Simulation summary

With CCSD(T)//ωB97X-D3(BJ), we obtain for the gas-phase dissociation SiH2(CF3) → SiH(CF3) + H (remark: not checked against measurements) a bond strength (BDE, 0 K) of 2.81 eV.